First-principles data

rhombohedral Be3LiNOF8 [R3, no. 146] by r2SCAN+D3 => average volume per atom 15.1 A^3/atom